Computed values

According to DD-PBE0 on HSE06 geometries, the S_O–In_Ga complex in beta-Ga₂O₃ (charge +1, spin 1/2, on the O site with 3 Ga at a mean 1.91 Å and the Ga site with 6 O at a mean 2.00 Å, about C1 symmetry, nucleus: S with 2 Ga at 2.23 to 2.34 Å, 1 O at 2.39 Å and 1 In at 2.53 Å, part of the defect and with the most spin) (remark: this charge is never the stable one; the isotropic part lacks core polarization) has an isotropic ³³S hyperfine constant of 108 MHz and an anisotropic ³³S hyperfine parameter b (A∥ = a + 2b) of 48.2 MHz.